Within HISS, Mn1 Ni5 (No. 65) (+2.25% [100]/[010] shear strain) is found to have a net magnetization of 1.5 μB per atom. CdAlAsTe (R3m) was studied in PET-OMAD-S (machine-learned potential), where its Voigt–Reuss–Hill shear modulus equals 22.73 GPa, its aggregate Young's modulus Y (VRH) equals 59.47 GPa, its C11 equals 82.07 GPa, its C12 equals 33.30 GPa, its C13 equals 33.31 GPa and its C33 equals 103.7 GPa. Within DFT-LDA, Sc3CoNiPt (I4/mmm) is found to have a D(E) averaged from about 0.4 eV below to about 0.4 eV above E_F of 0.673 states/eV per atom and a largest local spin magnetic moment μ_spin of 0.000 Bohr magnetons. Within r2SCAN meta-GGA, LaRuIrB2 (I-4m2) (on the lattice of LaRuCoB2) is found to have a mean nearest-neighbour (NN) spacing of 2.304 Å and an average distance from the Ir site to its 4 nearest neighbors of 2.093 Å. Within DFT (PBEsol), Ca2 Ni1 P1 (No. 38) is found to have a ΔE_f of -0.7 eV atom⁻¹. Hf1 Mo3 N4 (No. 139) was studied in MACE-MPA-0 (machine-learned potential), where its ΔE_f equals -0.5 eV atom⁻¹. Within r2SCAN meta-GGA, CuPt-type In0.5Al0.5P (P = 3 GPa) is found to have a lowest zone-center optical phonon frequency (negative if imaginary) of 78.05 cm^-1, an average lattice thermal conductivity at 300 K of 43.38 W m⁻¹ K⁻¹, a lattice thermal conductivity perpendicular to the c axis at 300 K of 48.90 W m⁻¹ K⁻¹, a c-axis phonon thermal conductivity κ_ph at T = 300 K of 32.35 W m⁻¹ K⁻¹ and an average κ_L at 300 K (isotopically pure) of 43.57 W m⁻¹ K⁻¹. ordered CsLiCdTe1.5Se0.5 (No. 5) was studied in PET-OMAD-S (machine-learned potential), where its volume per atom equals 31 Å^3/atom.